We ran HISS on rhombohedral FTi [R-3m] and found that its N(E) within ~0.2 eV of EF is 0.233 states/eV per atom and its mean carrier speed at the Fermi energy is 1.414 10⁵ m/s.
We ran MACE-MPA-0 (machine-learned potential) on Ni2Pd2Au3In2 [Cm] and found that its aggregate shear-wave velocity VS is 1.566 km/s and its ΘD (elastic) is 207.5 K.
We ran r2SCAN on Cs2MgBr2Cl2 [I4/mmm] and found that its B0 is 19 GPa.
We ran r2SCAN+D3(BJ) on Os3O6Br5Cl [Fmm2] and found that its ΔEf is -0.74 eV per atom.